First-principles data

intermetallic W2Ir3Zn in P4/mmm, Cd_Zn defect, 1 in 4; MS-PBEl (remark: doubtful: it includes the strain energy of another functional's geometry); energy of substitution 1.13 eV
palladium silver telluride (Pd5Ag2Te) in I4mm, Se_Te defect, 1 in 4; HSE (remark: doubtful: it includes the strain energy of another functional's geometry); energy of substitution 0.86 eV
intermetallic Zr6PdIn in Pm-3, Zn_In defect, 1 in 4; HSE; energy of substitution 0.66 eV
Ga3Al5N4P4 in Pm, Hg_Ga defect (next to 3 N and 1 P), 1 in 6; r2SCAN+SOC; energy of substitution 1.74 eV
wolframite-type ScTaO4 in P2/c, Au substituting for Sc, 1 in 4; r²SCAN; energy of substitution 11.34 eV
Ga4GeSb2Se in I-42m, Sn_Sb defect, 1 in 10; r2SCAN+D3(BJ)-ATM (remark: doubtful); energy of substitution 0.96 eV
Ta5B2P in Fmmm, Sn_Ta defect (4-fold site), 1 in 20; r²SCAN; energy of substitution 4.52 eV
In3GaPSb3 in R3m, Se_P defect, 1 in 4; r2SCAN+SOC (remark: doubtful: it includes the strain energy of another functional's geometry); energy of substitution -0.26 eV
AlB2-type YB2 in P6/mmm, Ta_Y defect, 1 in 8; mBEEF; energy of substitution -0.35 eV
ZrRhSn in P-62c, Ag substituting for Rh (9-fold site), 1 in 12; HSE; energy of substitution 2.86 eV
Sn2Ge6Se7Te in Cm, Al_Ge defect (site 1 of 5), 1 in 12; HSE (remark: doubtful: it includes the strain energy of another functional's geometry); energy of substitution -0.32 eV
NiBF5 in C2/c, S_F defect (site 1 of 3), 1 in 20; HSE (remark: not the ground state; doubtful: it includes the strain energy of another functional's geometry); energy of substitution 4.61 eV
Sr2Cu3InSn4 in C222, Ca substituting for Sr, 1 in 6; r²SCAN; energy of substitution 0.30 eV
intermetallic CrFe2Al in P4/mmm, Ti_Cr defect, 1 in 8; MS-B86bl (remark: doubtful: it includes the strain energy of another functional's geometry); energy of substitution -1.56 eV
anti-ThCr2Si2-type La2BiO2, Ag_Bi defect, 1 in 5; BEEF-vdW (remark: doubtful: it includes the strain energy of another functional's geometry); energy of substitution 0.98 eV
L12 Fe3Pt, Ni_Pt defect, 1 in 8; GGA-PBEsol; energy of substitution 0.53 eV
intermetallic LaPdCuZn in R3m, In_Zn defect, 1 in 8; HSE; energy of substitution -0.13 eV
Zr6NO in R-3, Se_N defect, 1 in 4; GGA-PBEsol; energy of substitution 2.61 eV
intermetallic PtAgBi6 in R-3, Au_Ag defect, 1 in 4; GGA-PBEsol; energy of substitution -0.47 eV
Hf4NiGe4 in C2/m, W substituting for Hf (14-fold site), 1 in 12; HSE (remark: doubtful: it includes the strain energy of another functional's geometry); energy of substitution 2.40 eV
intermetallic Hf3Rh2Al3 in P-62m, Ge_Al defect, 1 in 9; TM (remark: doubtful: it includes the strain energy of another functional's geometry); energy of substitution -0.36 eV
magnesium cadmium oxide (Mg3CdO4) in Cmmm, S_O defect (next to 1 Cd and 5 Mg), 1 in 16; r²SCAN; energy of substitution 3.80 eV
Ga2Al3P4Sb in Imm2, S_P defect (site 3 of 4), 1 in 12; GGA-PBEsol; energy of substitution 0.27 eV
Chevrel-phase Mo3Te4, I_Te defect (3-fold site), 1 in 16; GGA-PBEsol; energy of substitution -0.44 eV
BaZrAs2O8 in C2/m, Ge_As defect, 1 in 8; r2SCAN+rVV10 (remark: doubtful: it includes the strain energy of another functional's geometry); energy of substitution 1.24 eV
Ti2Mo2Ru in I4/mmm, Zr substituting for Ti, 1 in 10; r²SCAN; energy of substitution 0.49 eV
Sn3Si5Ge8 in R3m, Sb_Ge defect (site 5 of 8), 1 in 24; BEEF-vdW (remark: doubtful: it includes the strain energy of another functional's geometry); energy of substitution 0.69 eV
BeCN2 in I-42d, B substituting for Be, 1 in 12; r²SCAN; energy of substitution 4.00 eV
Si4GeSn3 in Pmm2, Co_Si defect (site 3 of 3), 1 in 16; DFT-LDA (remark: doubtful: it includes the strain energy of another functional's geometry); energy of substitution 0.57 eV
iron nickel arsenide (FeNiAs) in P-62m, Pt_Ni defect, 1 in 9; MACE-MPA-0 (machine-learned potential) (remark: not the ground state); energy of substitution 0.37 eV
lanthanum zinc germanide (La2Zn6Ge3) in P-62m, In_Zn defect (7-fold site), 1 in 18; HSE; energy of substitution 0.63 eV
Pb4SnSe2Te3 in Fmm2, Sb_Pb defect (site 3 of 4), 1 in 12; MACE-MPA-0 (machine-learned potential) (remark: doubtful); energy of substitution 1.00 eV